DFT results

As2 Cu3 K2 Rb1 (space group R-3m, no. 166)
functional: DFT-PBEsol
CBM effective mass: 0.34 m_e

Ba<sub>3</sub>MoO<sub>6</sub> (space group C2/m)
functional: r2SCAN+D3(BJ)-ATM
CBM effective mass: 0.88 m_e

Ca<sub>4</sub>AsS<sub>2</sub>Cl (space group I4/mmm)
functional: DFT-r2SCAN
remark: doubtful
CBM effective mass: 0.43 m_e

CsBiS<sub>2</sub> (space group R-3m)
functional: TASK
CBM effective mass: 0.32 m_e

SrInO<sub>6</sub>I (space group P312)
functional: GAM
CBM effective mass: 0.46 m_e

MgHg<sub>2</sub>ZnTe<sub>4</sub> (space group Pmm2)
functional: DFT-PBEsol
CBM effective mass: 0.04 m_e

GaClBrI (space group P2<sub>1</sub>/m)
functional: rVV10
CBM effective mass: 0.45 m_e

Ti2Pd2GeSi (space group R3m)
functional: DFT-PBEsol
CBM effective mass: 1.12 m_e

Cs<sub>2</sub>NaIrCl<sub>6</sub> (space group Fm-3m)
functional: DFT-PBEsol
CBM effective mass: 0.63 m_e

Al<sub>2</sub>PbBr<sub>6</sub> (space group R3)
functional: rVV10
CBM effective mass: 1.53 m_e

LaLuCu<sub>2</sub>O<sub>2</sub>Te<sub>2</sub> (space group P4mm)
functional: DFT-PBEsol
remark: doubtful
CBM effective mass: 1.79 m_e

Ga3Al3B2P8 (space group R3m)
functional: DFT-r2SCAN
CBM effective mass: 0.29 m_e

In2SeS (space group R3m)
functional: GAM
CBM effective mass: 0.15 m_e

Y<sub>2</sub>Sc<sub>2</sub>AlN<sub>5</sub> (space group Immm)
functional: DFT-PBEsol
remark: doubtful: the gap is so narrow that the bands may be inverted
CBM effective mass: 0.25 m_e

Bi<sub>2</sub>As<sub>3</sub>P<sub>3</sub>S<sub>12</sub> (space group Pm)
functional: r2SCAN+D3(BJ)
CBM effective mass: 0.33 m_e

Ga<sub>2</sub>Al<sub>5</sub>P<sub>4</sub>As<sub>3</sub> (space group R3m)
functional: DFT (LDA)
CBM effective mass: 0.35 m_e

Sr<sub>3</sub>OS<sub>2</sub> (space group P-3m1)
functional: DFT-PBEsol
CBM effective mass: 0.43 m_e

Cs<sub>2</sub>TeCl<sub>4</sub>Br<sub>2</sub> (space group I4/mmm)
functional: DFT-r2SCAN
CBM effective mass: 0.59 m_e

Ag<sub>2</sub>ZnSiS<sub>2</sub>Se<sub>2</sub> (space group C2)
functional: DFT-PBEsol
CBM effective mass: 0.14 m_e

Co1 O3 Ta1 (space group R-3, no. 148)
functional: BLYP
remark: doubtful
CBM effective mass: 1.91 m_e

Mg<sub>3</sub>Hf<sub>2</sub>TiIr<sub>3</sub>Ga<sub>3</sub> (space group Imm2)
functional: rev-vdW-DF2
remark: doubtful
CBM effective mass: 1.65 m_e

Zn5Se3Te2 (space group Imm2)
functional: DFT-HSE06
CBM effective mass: 0.12 m_e

InGeAsS (space group P3m1)
functional: HSE06+D3(BJ)
remark: doubtful
CBM effective mass: 0.13 m_e

In2GaAsPSb (space group Cm)
functional: HISS
CBM effective mass: 0.06 m_e